Simulation summary

* Ga2InP3 (Cm): SevenNet-l3i5 (machine-learned potential) formation energy -0.34 eV per atom
* Ge2BiSbTe5 (Cm): PET-MAD-S 1.6 (machine-learned potential) formation energy -0.08 eV per atom
* MoWV2S8 (Pmm2): vdW-DF-cx (remark: doubtful: it includes the strain energy of another functional's geometry) formation energy -1.04 eV per atom
* Al3Ga2InAs3P3 (P1): PET-OMAD-S (machine-learned potential) formation energy -0.38 eV per atom